DFT results

Calculations on hexagonal InGaS₃ [P6₃/mmc] with LDA yield a heat of formation of -0.6 eV/atom.
With HSE, we obtain for monoclinic SrAuO₂ [C2/m] a calculated bandgap energy of 2.9 eV.
Calculations on rhombohedral Sc₂SbAsO₆ [R3m] with HSE yield a calculated bandgap energy of 5.1 eV.
Calculations on tetragonal MgLaAg₂Al [I4̄m2] with r²SCAN yield an average DOS within approximately ±0.2 eV of the Fermi level of 0.773 states/eV per atom.
Calculations on monoclinic AuGeTe₄ [C2/m] ((010) plane strained biaxially by -2.4%) with MACE-MPA-0 (machine-learned potential) yield a min. optical phonon freq. at Γ (imag. as negative) of -44.16 cm-1.
Calculations on orthorhombic Ga₄S₄TeSe [Imm2] with r²SCAN yield an electron band mass of 0.45 mₑ.
With HSE06+D3(BJ), we obtain for CuC2N2Te2 [P-1] an average DOS within approximately ±0.2 eV of the Fermi level of 0.075 states/eV per atom, an isotropic shear modulus μ (Hill approximation) of 10.99 GPa, an isotropic Young's modulus in the Voigt–Reuss–Hill (VRH) scheme of 28.79 GPa and a Poisson's ratio (Voigt–Reuss–Hill average) of 0.309.
Calculations on delta-Pd₂Al₃ ((112̄0) plane strained biaxially by +1%) with PET-OMat-S (machine-learned potential) yield an E_strain of 2.181 meV/atom and an average of the two in-plane principal stresses (tension taken as positive) of 2.143 GPa.
With TM, we obtain for tetragonal BaCuSn₃ [I4mm] an average DOS within approximately ±0.2 eV of the Fermi level of 0.258 states/eV per atom.
Calculations on rhombohedral Cd₄SSe₂Te [R3m] with Stillinger-Weber (force field) (remark: without LO-TO splitting) yield a highest optical phonon frequency at Γ of 351 cm-1.
With HSE, we obtain for SrPbNb2O8 [C2/m] a calculated minimum direct band gap of 4.513 eV.
Calculations on BeHgS2 [Cm] (-0.75% biaxial strain in the (001) plane) with M06-2X yield a calculated bandgap energy of 4.6 eV.